Computed values

crystal	case	method	remark	transition-state energy (relative to the separated reactants) [eV]	reverse barrier [eV]
clean GaN:Sc (10-10) (one Sc on the closest like outermost-layer site not bonded to the site of interest)	reaction NH3(g) → NH2* + H* (dissociative adsorption; NH2 goes to the Ga atom and H to the N atom) at two bonded surface atoms (bare Ga and bare N), surface cell area 1.32 nm²	r²SCAN+rVV10	this method missed its lab check on barriers	-0.67	2.16